Calculated properties

Q: What does TM give for ScRh2NiB (P4/mmm) (-1.5% biaxial strain in the (110) plane)?
A: The density of states within about 0.2 eV of the Fermi level is 0.063 states/eV per atom and the mean in-plane stress, positive in tension is -5.520 GPa.

Task: estimate the SOGGA result for Ir2Te (P63/mmc).
Answer: density of states within about 0.2 eV of the Fermi level 0.967 states/eV per atom

Task: estimate the DFT (PBEsol) result for Al5N2As2Sb (R3m) (keeping the Ga5N2As2Sb lattice) (remark: doubtful).
Answer: density of states within about 0.2 eV of the Fermi level 0.114 states/eV per atom

Q: What does AM05+SOC give for Ag2In (Pmmn)?
A: The density of states within about 0.2 eV of the Fermi level is 0.256 states/eV per atom.

Q: What does LAK give for Ag2CuIn (F-43m)?
A: The density of states within about 0.2 eV of the Fermi level is 0.255 states/eV per atom and the mean Fermi velocity is 13.84 10⁵ m/s.

Task: estimate the MS1 result for ZrAg2In (P4mm).
Answer: density of states within about 0.2 eV of the Fermi level 0.581 states/eV per atom and mean Fermi velocity 4.693 10⁵ m/s

Q: What does DFT (r2SCAN) give for MnCoTe (F-43m) (uniaxial [111] strain of -3%)?
A: The density of states within about 0.2 eV of the Fermi level is 0.412 states/eV per atom, the mean Fermi velocity is 4.784 10⁵ m/s, the spin polarisation near the Fermi level is 96.83 %, the largest spin moment on one atom is 3.809 μB, the energy relative to the unstrained cell is 6.944 meV/atom and the uniaxial stress, positive in tension is -4.572 GPa.

Q: What does SCAN give for CaLaAuIn (F-43m)?
A: The density of states within about 0.2 eV of the Fermi level is 0.546 states/eV per atom and the mean Fermi velocity is 5.684 10⁵ m/s.

Task: estimate the DFT (PBEsol) result for Ag2B (Pnnm) (keeping the Pt2B lattice).
Answer: density of states within about 0.2 eV of the Fermi level 0.482 states/eV per atom, Drude plasma energy (mean over directions) 7.030 eV and resistivity times mean free path, ρλ (mean over directions) 7.628 10⁻¹⁶ Ω m²

Task: estimate the hybrid DFT (HSE06) result for NbPt2 (Immm) (-0.8% (001) biaxial strain).
Answer: density of states within about 0.2 eV of the Fermi level 0.392 states/eV per atom, mean Fermi velocity 8.281 10⁵ m/s, energy relative to the unstrained cell 3.217 meV/atom and mean in-plane stress, positive in tension -4.235 GPa

Q: What does PBEsol+SOC give for CaPdRuGe2 (I-4m2)?
A: The density of states within about 0.2 eV of the Fermi level is 0.362 states/eV per atom.

Q: What does hybrid DFT (HSE06) give for La2AgCu (Fm-3m)?
A: The density of states within about 0.2 eV of the Fermi level is 0.709 states/eV per atom, the mean Fermi velocity is 3.729 10⁵ m/s, the shear modulus (Hill average) is 19.55 GPa, the Young's modulus (Hill average) is 51.99 GPa, the elastic constant C11 is 73.38 GPa and the elastic constant C12 is 39.55 GPa.